First-principles data

Task: estimate the DFT (PBE) result for FeCoPd (space group #44).
Answer: mean density of states in a window of roughly ±0.2 eV centred on E$_F$ 1.060 states/eV per atom, mean Fermi speed 2.584 10⁵ m/s, spin polarization ratio near the Fermi energy -73.46 % and max. atomic spin moment m$_s$ 2.754 μ_B